Simulation summary

## monoclinic ScHfAu₄ (C2/m), (010) surface plane, 7.0 Å thick film
DFT (r2SCAN) results
workfunction: 4.0 eV

## tetragonal LaPdZnGe₂ (I4̄m2), (100) surface plane, 8.4 Å thick film
MS-PBEl results
workfunction: 3.7 eV

## Mn2Fe4Ni (R-3m), (11-20) surface, 4.8 Å film
DFT (r2SCAN) results
remark: doubtful
workfunction: 3.8 eV

## ZrPd5Zn4 (P4/mmm), (110) surface, 8.5 Å film
DFT (r2SCAN) results
workfunction: 4.4 eV

## hexagonal GdCd₃ (P6₃/mmc), (0001) surface plane, 7.4 Å thick film
DFT-PBEsol results
workfunction: 3.7 eV

## Zr₂AlSi₂, thin film exposing the (100) face, approximately 8 Å thick, indexed in the ordered unit cell, with Sn on the outermost Al sites
DFT-PBEsol results
workfunction: 4.3 eV

## monoclinic Sc₃Se₂S₂ (C2/m), (001) surface plane, 6.4 Å thick film
mTASK results
workfunction: 3.6 eV

## MnAsS₄, Si-on-As substitution in a sheet, 1/6 substitution
hybrid DFT (HSE06) results
workfunction: 5.8 eV

## hexagonal Ti₃Nb₃Ge₂Si (P6̄2m), (101̄0) surface plane, 17.7 Å thick film
HSE12s results
workfunction: 4.1 eV

## Ti₂Co₇, thin film exposing the (001) face, thickness of about 12 Å, with substitution of the outermost Co by Ir
DFT (r2SCAN) results
remark: doubtful
workfunction: 5.3 eV

## Ni₂AgIn₂, thin film exposing the (0001) face, approximately 10 Å thick, indexed in the ordered unit cell, with Pd on the outermost In sites
HSEsol+SOC results
workfunction: 4.2 eV

## tetragonal BaMn₂PAs (I4mm), (100) surface plane, 7.6 Å thick film
DFT-PBEsol results
workfunction: 3.7 eV